- bare Cu(111), reaction [C6H6N]* + Hf(OtBu)4 → OtBu* + [C6H6N]Hf(OtBu)3 (Hf(OtBu)4 = tetrakis(tert-butoxo)hafnium) at a full inhibitor layer of aniline (bound by aniline → C6H6N* + ½ H2; 5.4 per nm²), 1.48 nm² cell: r2SCAN+rVV10 (remark: a surface atom is drawn up, over an unknown barrier; an inhibitor lifts off the surface, over an unknown barrier; an unconfirmed saddle) QTAIM charge of the reacting Cu atom at the transition state 0.67 e, QTAIM charge of the reacting N atom at the transition state -1.30 e, QTAIM charge of the reacting Hf atom at the transition state 2.56 e, QTAIM charge of the reacting O atom at the transition state -1.19 e